Computed values

Task: estimate the PBEsol on HSE06 geometries result for In-site Mn in bixbyite indium sesquioxide (#206) (charge +1, spin 3/2, on the In site with 6 O at a mean 2.18 Å, about S6 symmetry, nucleus: In with 6 O at 2.11 to 2.22 Å, 3.82 Å from the atom with the most spin, mean of 6 alike) (remark: the isotropic part lacks core polarization).
Answer: isotropic hyperfine coupling constant a_iso for ¹¹⁵In 11.8 MHz and axial component of the ¹¹⁵In hyperfine tensor, (A∥ − a_iso)/2 0.54 MHz